V_O with added S near the a-HfO2/a-In2O3 interface, in the amorphous HfO2, 0.0 Å away from interface 1 / TASK (remark: one site in one model; a metastable level in HSE06; the glass itself may hold the carrier; the defect moves or rebonds away from this site; includes a wider rearrangement of the stack; an unsure charge correction; its depth differs with its charge; the same calculation in HSE06 missed its lab check) / (+6/+5) charge transition level above the VBM of amorphous In2O3 1.86 eV